## bare (-111) surface of monoclinic HfO2, F atom (bonded to Mo; F-Mo 1.82 Å; one of 2 alike) of intact adsorbed MoF6, coverage 0.76 per nm²
HSE06 ΔSCF on r2SCAN+rVV10 geometries results
remark: not checked against measurements; at best metastable, as a reacted form is lower; less sure, as electrons probably drifted into a level that the hole pulls down
chemical shift ΔEb of the fluorine 1s binding energy relative to fluorine bonded to molybdenum in MoF6 vapour: -2.14 eV

## bare Si(100), with buckled dimers (p(2×2)), F atom (bonded to Ta, and to Si of the surface) of intact adsorbed TaF5, coverage 0.85 per nm²
r2SCAN ΔSCF on r2SCAN+rVV10 geometries results
remark: not checked against measurements; partly dissociated, with a bond stretched by over 18%
shift in fluorine 1s binding energy from that of fluorine bonded to tantalum at a distance of 1.88 Å in TaF5 vapour: -1.27 eV
initial-state part of the F 1s shift (relative to F bonded to Ta in gaseous TaF5, 1.88 Å from its heavy neighbour): 0.87 eV
final-state (screening) part of the F 1s shift (relative to F bonded to Ta in gaseous TaF5, 1.88 Å from its heavy neighbour): -2.14 eV